First-principles data

We ran transition-state theory on r²SCAN+rVV10 on the reaction Ti-O + H2S → Ti-SH + H-O of one molecule with one Ti-O bond in amorphous TiO2 (at one 1.88 Å bond picked for a low transition state, with the attacked Ti bonded to 6 O, and the leaving O to 3 Ti at angles of 94° and 131° to the bond) (remark: not checked against measurements; a learned potential made the glass; other bonds change too; the search is unsure in glasses with a metal; the attacked bond doesn't fully break; a higher saddle may lie on the way; no tunnelling or back reaction) and found that its decadic logarithm of the rate coefficient in s⁻¹ for a molecule in the site neighbouring the bond at 400 °C is 9.8 and its decadic logarithm of the rate coefficient in s⁻¹ for a molecule in the site neighbouring the bond at 900 °C is 11.2.
When Ca on Ga's site next to Fe on Ga's site in beta-Ga2O3 [C2/m] (in its lowest form at each charge) is calculated with r²SCAN (remark: not checked against measurements), the defect relaxation volume for q = 0 is 11.2 Å^3.
When La on Hf's site next to W on Hf's site in monoclinic HfO2 [P21/c] (charge 0, spin 1/2, about C1 symmetry, nucleus: O with 1 W at 1.93 Å, 1 Hf at 2.09 Å and 1 La at 2.44 Å, 1.93 Å from the atom with the most spin) is calculated with HSE06, the a_iso(¹⁷O) is 0.29 MHz, the ¹⁷O anisotropic HFCC A_aniso (A∥ = A_iso + 2A_aniso) is -9.28 MHz, the ¹⁷O quadrupole coupling constant is -3.42 MHz, the electric field gradient asymmetry parameter is 0.77, the Voronoi atomic spin population ρ is 0.057 electrons and the p-orbital spin population in the atom's PAW sphere is 0.027 electrons.
When one triplet O2 molecule in glassy GeSe2 (at one cell's lowest site, centred 3.39 Å from the nearest atom of the undisturbed glass, closest contact O to Se 3.38 Å, at rest) is calculated with r²SCAN+rVV10 (remark: a learned potential made the glass; the search can miss sites where the gas takes an electron or reacts), the net Bader charge on the molecule is -0.07 e, the molecular spin moment ratio μ_mol/μ_free is 0.98, the bond distance within the molecule is 1.226 Å, the max. glass-atom displacement is 0.15 Å and the energy cost of deforming the glass is 0.01 eV.
When the band of the symmetric C-H stretch of CH3 bonded to C (2 modes per cell) at the reacting site after the step Ru(dmbd)(CO)3 → Ru(dmbd)(CO)2* + CO (dmbd = 2,3-dimethylbutadiene) on hydroxylated α-Al2O3(0001), with 15.3 bridging OH per nm² (1.4 nm² cell) is calculated with r²SCAN+rVV10 (remark: the product may have lower forms), the mean bond distance of the stretching bonds is 1.095 Å and the Cartesian spring constant between the bonded atoms along the internuclear axis is 29.4 eV/Å².
We ran r²SCAN+rVV10 on Ge(111):Cl (one Cl atop each top-layer Ge atom) at an added Cl coverage of 9.6 per nm² (1.25 nm² cell) (remark: a rebuilt layer, which a real surface needn't reach) and found that its average Bader charge, before surface modification, on surface Ge atoms that receive 1 added Cl is -0.01 e, its mean Bader charge of surface Ge bonded to 1 added Cl, after modification is 0.48 e, its initial mean bond distance to back-bonded Ge neighbors, intact bonds, for surface Ge that takes up 1 added Cl is 2.450 Å and its mean bond distance from surface Ge carrying 1 added Cl to its back-bonded Ge neighbours, intact bonds, after modification is 2.443 Å.
When a Ni dopant on a Sn site in rutile SnO2 [P4_2/mnm] (net spin 0 μB at charge 0 and 1 μB at charge -1, in a metastable form at charge -1) is calculated with DD-r²SCAN (remark: a lower electronic state was found), the (-/0) defect level above the top of the valence band is 1.52 eV and the (-/0) defect level below the bottom of the conduction band is 2.47 eV.
When an In atom (bonded to 6 O; 3.47 Å from the defect) at an O vacancy (charge +2; the missing O was bonded to 3 In and 1 Zn; nearest metals In at 2.2 Å, Zn at 2.2 Å, In at 2.5 Å, In at 2.5 Å and Zn at 3.2 Å) in amorphous oxide of In and Zn in the atomic ratio 1:2 is calculated with r²SCAN (remark: such values missed their lab check, which had only other elements; a learned potential made the glass; includes a lasting rearrangement of the glass), the ¹¹⁵In nuclear quadrupole coupling constant (C_Q) is -146 MHz and the quadrupolar asymmetry parameter ηQ is 0.37.
We ran r²SCAN on an O atom (bonded to 3 Ga; 2.88 Å from the defect) at interstitial H (charge -1; as a hydroxyl; nearest metals Ga at 2.3 Å, Ga at 2.4 Å, Ga at 2.6 Å, Ga at 3.0 Å and In at 3.3 Å) in amorphous oxide of In and Ga in the atomic ratio 1:2 (remark: not checked against measurements; a learned potential made the glass; metals trap two of the electrons, and in HSE06 such forms are almost never as stable as charge +1; without the cell's charged background, about 0.2 eV higher per unit of positive charge; with the core hole its sign may differ) and found that its O 1s binding energy shift in the initial-state approximation, relative to the O mean in the pristine film is 0.39 eV and its initial-state O 1s core-level shift (CLS) from the same atom's binding energy in the pristine structure is 0.63 eV.
We ran r²SCAN+rVV10 on a substrate-free Hf0.5Zr0.5O2 film 8 cation layers thick, cut parallel to the (112) plane of the tetragonal P42/nmc crystal (indexed on a 3.6 × 3.6 × 5.2 Å cell, Hf and Zr in alternate planes, with 5 H2O taken up on each face per 37 Å² cell) (remark: not checked against measurements; it may have no barrier to the lower form; some molecules are loosely bound and turn easily; sensitive to the arrangement of H; only metastable) and found that its mean nearest-neighbor cation–anion distance in cation layer 1 from the face with higher E_vac is 2.123 Å, its mean nearest-neighbor cation–anion distance in cation layer 2 from the face with higher E_vac is 2.117 Å, its mean nearest-neighbor cation–anion distance in cation layer 3 from the face with higher E_vac is 2.128 Å, its mean nearest-neighbor cation–anion distance in cation layer 4 from the face with higher E_vac is 2.133 Å, its mean nearest-neighbor cation–anion distance in cation layer 5 from the face with higher E_vac is 2.143 Å and its mean nearest-neighbor cation–anion distance in cation layer 6 from the face with higher E_vac is 2.122 Å.
We ran r²SCAN with semicore states on an In atom (bonded to 5 O at 2.09 to 2.15 Å) in amorphous oxide of In and Zn in the atomic ratio 1:3 (defect-free, quenched sample 7) (remark: such values missed their lab check, which had only other elements; a learned potential made the glass) and found that its ¹¹⁵In nuclear quadrupole coupling constant (C_Q) is 223 MHz.
We ran rev-vdW-DF2 on Ru(dmbd) adsorbed on Al/Ru-terminated RuAl(110) (dmbd: 2,3-dimethylbutadiene) (remark: this method missed its lab check) and found that its formation energy w.r.t. Ru(s) + CH4(g) + H2(g) is 4.90 eV.
When a Ca dopant on a Si site in 4H-SiC (4H polytype, charge -1, spin 1/2, on the quasi-cubic site of Si, about Cs symmetry, nucleus: Si with 4 C at 1.86 to 1.90 Å, 1.86 Å from the atom with the most spin, mean of 3 alike) is calculated with HSE06 (remark: the isotropic part lacks core polarization), the eigenvalue of A(²⁹Si) closest to zero is 27.5 MHz, the ²⁹Si hyperfine parameter A2 (principal values ordered by magnitude) is 28.2 MHz and the ²⁹Si HF tensor principal value Aii (largest in magnitude) is 29.1 MHz.
When an O atom (bonded to 3 Al at 1.82 to 1.90 Å; 2.4 Å from the defect's centre; 3.5 Å into the amorphous Al2O3 from the interface) at an O vacancy (charge 0; 2.8 Å into the amorphous Al2O3 from the interface) in a stack of Al2O3 on As-terminated In0.5Ga0.5As(001) is calculated with HSE06 ΔSCF (remark: atoms' shifts narrowly missed their lab check; one small model of the interface; the alloy is an ordered stand-in), the O 1s chemical shift relative to the same atom in the absence of the defect is -0.10 eV.
We ran LAK on r²SCAN geometries on an O atom (bonded to 3 In and 1 Zn; 2.27 Å from the defect) at interstitial H (charge -1; as H on metal; nearest metals In at 1.8 Å, Zn at 1.9 Å, In at 2.8 Å, Zn at 2.9 Å and In at 2.9 Å) in amorphous oxide of In and Zn in the atomic ratio 5:1 (remark: such values missed their lab check; a learned potential made the glass; usually not the lowest form at this charge; the sign means little, as η is near 1) and found that its ¹⁷O quadrupolar coupling constant C_Q is 2.62 MHz.
When the gas-phase insertion Ti(N(CH3)2)2Cl2 + SiCl2 → Ti(N(CH3)2)2(SiCl3)Cl is calculated with r²SCAN-D4//ωB97X-D3(BJ) (remark: the same calculation in ωB97M-V missed its lab check on transition metals' reaction enthalpies), the reaction enthalpy ΔHr (298 K) is -95.1 kJ mol⁻¹.